1. ordered ZnS0.25Te0.75 (I-42m): Stillinger-Weber (force field) softest optical mode frequency at q = 0 (negative if unstable) 94.83 cm-1
2. AlIr2TaSr (I-4m2): HSEsol electronic DOS in a window of about ±0.4 eV centered on the Fermi energy 0.547 states/eV per atom